With PBEsol, we obtain for a neutral Sr vacancy defect (Vac_Sr) (4-fold site) in Cu3Sr5 (space group Fmmm, orthorhombic) (supercell of 32 atoms) (remark: doubtful: it relaxed to a cell whose proportions differ from the given one's by over 8%) a density of states within about 0.4 eV of the Fermi level of 0.688 states/eV per atom.
Calculations on ordered TaPtSi0.75Ge0.25 (space group Pm, monoclinic) with optPBE-vdW yield a density of states within about 0.4 eV of the Fermi level of 0.500 states/eV per atom.
With PBEsol, we obtain for a Sn dopant on a vanadium site (Sn_V) in V2MgO4 (space group I41/amd, tetragonal) (1 in every 8 substituted) (remark: not the ground state) a density of states within about 0.4 eV of the Fermi level of 0.505 states/eV per atom, a spin polarisation near the Fermi level of 80.34 %, a net spin moment of the cell of 14.92 μB and a largest spin moment on one atom of 1.783 μB.
Calculations on Cl substituting for S in HfZrCS (space group P63mc) (1 in 8) with LDA yield a density of states within about 0.4 eV of the Fermi level of 0.260 states/eV per atom.
Calculations on Nb substituting for Ta in TaTcIrAl (space group F-43m) (25% Nb) with MN15-L yield a density of states within about 0.4 eV of the Fermi level of 0.070 states/eV per atom.
Calculations on an Al dopant on a Ge site (Al_Ge) in Au2CaGe2 (space group I4/mmm, tetragonal) (1 in every 10 substituted) with HSE06 yield a density of states within about 0.4 eV of the Fermi level of 0.285 states/eV per atom.
With r2SCAN, we obtain for Y2Sb (space group I4/mmm, tetragonal) a density of states within about 0.4 eV of the Fermi level of 1.003 states/eV per atom.
Calculations on Co2MgO3 (space group Immm, orthorhombic) with LDA (remark: not the ground state) yield a density of states within about 0.4 eV of the Fermi level of 1.047 states/eV per atom and a largest spin moment on one atom of 2.515 μB.
With r2SCAN, we obtain for In2Ga2BAs5 (space group R3m) a density of states within about 0.4 eV of the Fermi level of 0.042 states/eV per atom.
With optB86b-vdW, we obtain for Se substituting for S (site 4 of 5) in ZrMo3S5Te3 (space group P3m1) (1 in 20) a density of states within about 0.4 eV of the Fermi level of 0.287 states/eV per atom, a spin polarisation near the Fermi level of 6.12 %, a net spin moment of the cell of 1.451 μB and a largest spin moment on one atom of 0.159 μB.
With PBEsol, we obtain for a neutral Bi-on-Se antisite (site 1 of 2) in Sc4BiSe3 (space group Pmmm) (32-atom cell) a density of states within about 0.4 eV of the Fermi level of 0.532 states/eV per atom.
With HSE06, we obtain for an Au dopant on an Ir site (Au_Ir) (site 1 of 3) in Ga3NiIr4Y2 (space group C222, orthorhombic) (1 in every 12 substituted) a density of states within about 0.4 eV of the Fermi level of 0.362 states/eV per atom.
With HSE06, we obtain for SrMg9Pd3 (space group P-1) a density of states within about 0.4 eV of the Fermi level of 0.377 states/eV per atom.
Calculations on a Re dopant on a Ru site (Re_Ru) in B2 AlRu (1 in every 16 substituted) with HSE06 yield a density of states within about 0.4 eV of the Fermi level of 0.489 states/eV per atom.
Calculations on Au2VNb2 (space group I4/mmm, tetragonal) with LDA yield a density of states within about 0.4 eV of the Fermi level of 0.742 states/eV per atom.
Calculations on a neutral Sb vacancy defect (Vac_Sb) in Pb3La5Sb (space group P63/mcm, hexagonal) (supercell of 36 atoms) with HSE03 yield a density of states within about 0.4 eV of the Fermi level of 0.673 states/eV per atom.
Calculations on a neutral Mg-on-Al antisite in Mg4La5Al (space group P4/mmm) (40-atom cell) with r²SCAN+D3(BJ)-ATM+SOC yield a density of states within about 0.4 eV of the Fermi level of 0.942 states/eV per atom.
Calculations on a Sc dopant on a Hf site (Sc_Hf) (site 2 of 2) in ordered HfAs0.5P0.5 (space group R3m, rhombohedral) (1 in every 26 substituted) with BEEF-vdW yield a density of states within about 0.4 eV of the Fermi level of 0.221 states/eV per atom.
Calculations on CsCl-type InRh (space group Pm-3m, cubic) with PBEsol yield a density of states within about 0.4 eV of the Fermi level of 0.504 states/eV per atom.
Calculations on Mn3Ge (space group I4/mmm, tetragonal) with r2SCAN yield a density of states within about 0.4 eV of the Fermi level of 0.536 states/eV per atom, a spin polarisation near the Fermi level of -28.76 % and a largest spin moment on one atom of 3.710 μB. In experiments on it, the ordered moment is 3.3 μB (D0_22, for Mn, 298 K, composition Mn3.4Ge, site I, alternative solution).
With optPBE-vdW, we obtain for BiInZr6 (space group Pm-3, cubic) a density of states within about 0.4 eV of the Fermi level of 1.286 states/eV per atom.
With HSE06, we obtain for GaBa2Te4 (space group P21/m, monoclinic) (remark: doubtful: the k-mesh, or the interpolation on it, may be too coarse) a density of states within about 0.4 eV of the Fermi level of 0.013 states/eV per atom.
With r²SCAN+rVV10, we obtain for CoPdSb2 (space group P-3m1) a density of states within about 0.4 eV of the Fermi level of 0.564 states/eV per atom.
With SOGGA, we obtain for a neutral Cr vacancy defect (Vac_Cr) in hollandite Cr4KO8 (supercell of 26 atoms) a density of states within about 0.4 eV of the Fermi level of 0.338 states/eV per atom, a spin polarisation near the Fermi level of 97.26 %, a net spin moment of the cell of 12 μB and a largest spin moment on one atom of 2.054 μB.
With optB88-vdW, we obtain for Y5Ge3 (space group P63/mcm, hexagonal) a density of states within about 0.4 eV of the Fermi level of 0.628 states/eV per atom.
With TPSS, we obtain for CaC6 (space group P63/mmc) a density of states within about 0.4 eV of the Fermi level of 0.216 states/eV per atom.
Calculations on a neutral O vacancy in Ca2BiO4 (space group Fd-3m) (56-atom cell) with PBEsol+D3(BJ) yield a density of states within about 0.4 eV of the Fermi level of 0.299 states/eV per atom.
With mBEEF, we obtain for a Mo dopant on a vanadium site (Mo_V) in Pd3V (space group Pm-3m, cubic) (1 in every 8 substituted) a density of states within about 0.4 eV of the Fermi level of 0.827 states/eV per atom, a spin polarisation near the Fermi level of 58.98 %, a net spin moment of the cell of 11.53 μB and a largest spin moment on one atom of 1.906 μB.
Calculations on an Ag dopant on an Ir site (Ag_Ir) in CuIr4 (space group I4/m, tetragonal) (dopant: Ag, 25%) with PBEsol+SOC yield a density of states within about 0.4 eV of the Fermi level of 1.004 states/eV per atom.
Calculations on Zr substituting for Ti in La3TiSb5 (space group P63/mcm) (1 in 4) with HSE06 yield a density of states within about 0.4 eV of the Fermi level of 0.246 states/eV per atom.
Calculations on a Ta dopant on a Nb site (Ta_Nb) (14-fold site) in Nb6CP2 (space group C2/m, monoclinic) (1 in every 18 substituted) with PBEsol yield a density of states within about 0.4 eV of the Fermi level of 0.455 states/eV per atom.
With r2SCAN, we obtain for neutral antisite Mo on the Si sublattice (Mo_Si) (next to 1 Mo, 5 Si and 4 Zr) in MoZr2Si6 (space group C222, orthorhombic) (supercell of 36 atoms) a density of states within about 0.4 eV of the Fermi level of 0.338 states/eV per atom.